[one-shot HSE06 on r2SCAN+rVV10 orbitals and geometries] a free-standing (010) film of 6 cation layers cut from polar orthorhombic (Pca21) HfO2, polar axis c, with 1 H2O taken up on each face per 26 Å² cell (remark: the same calculation in r2SCAN+rVV10 missed its lab check): E_surf (mean of both faces, relative to the crystal and free H2O at 0 K) = 0.82 J m-2, energy of adsorption on the initially bare film, per H2O (negative when energetically favoured) = -1.829 eV
[one-shot HSE06 on r2SCAN+rVV10 orbitals and geometries] antipolar o-Hf0.5Zr0.5O2 (001) film (Pbca, freestanding, 6 cation layers thick), uncapped, strained +1.5% along both in-plane axes, Hf and Zr each occupying every other cation plane, face indexed on a 10.0 × 5.2 × 5.1 Å lattice (remark: not checked against measurements): E_surf (mean of both faces, relative to the equally strained crystal) = 1.63 J m-2, E_rel (ref. bulk m-phase, P21/c, at zero strain) = 539.1 meV per cation, parent-crystal energy at the film's strain, referenced to the bulk monoclinic P21/c phase at zero strain = 80.2 meV per cation
[r2SCAN+rVV10] Pca2_1 ZrO2 (001) slab in vacuum (6 cation layers), polarization axis c, -3% applied biaxial strain, 1 OH⁻ bound to the positively poled surface and as many H⁺ to the negatively poled one per 25 Å² cell (remark: not checked against measurements): E_surf (mean of both faces, relative to the equally strained crystal and free H2O at 0 K) = 1.42 J m-2, energy relative to the bulk monoclinic (P21/c) phase without strain and free H2O at 0 K = 499.1 meV per cation, parent-crystal energy at the film's strain, referenced to the bulk monoclinic P21/c phase at zero strain = 128.3 meV per cation
[optB88-vdW//rev-vdW-DF2] PtSi (Pnma), (102) surface, outer planes as cut: Pt/Si/Pt/Si at depths of 0.0/0.6/0.7/1.0 Å, axes: 5.7 × 3.6 × 6.0 Å (remark: not checked against measurements): E_surf = 1.54 J m-2